Simulation summary

Within DFT (r2SCAN), NbFeCoSi [F4̄3m] is found to have a N(E) within ~0.2 eV of E_F of 0.222 states/eV per atom, a mean carrier speed at the Fermi energy of 2.809 10⁵ m/s, a spin polarization near E_F of 96.81 %, a Voigt–Reuss–Hill shear modulus of 93.49 GPa, a Young's modulus E in the Hill approximation of 247.5 GPa and a C11 of 329.5 GPa.
TaNbNi [Ima2] was studied in hybrid DFT (HSE06), where its longitudinal acoustic velocity (polycrystalline average) equals 5.231 km s⁻¹, its v_t (polycrystal) equals 2.571 km s⁻¹ and its elastic Debye temperature θ_D equals 345.2 K.